First-principles data

1. Li$_2$MgPb (Fm$\bar{3}$m), using the Li$_2$CdPb cell parameters: LDA elastic constant C44 47.99 GPa, Poisson's ratio (Hill average) 0.245
2. K$_2$AlBZrO$_6$ (R3m): PBE (remark: without LO-TO splitting) top optical phonon 1091 cm⁻¹
3. ordered Hg$_{0.25}$Cd$_{0.75}$S$_{0.5}$Se$_{0.5}$ (P3m1), +2% (0001) biaxial strain: Stillinger-Weber (force field) (remark: without LO-TO splitting) top optical phonon 349 cm⁻¹
4. NaLaScNbO$_6$ (C2/m), uniaxially strained by +3% along [100]: r²SCAN (remark: doubtful) hole mass (harmonic mean over directions) 3.425 m_e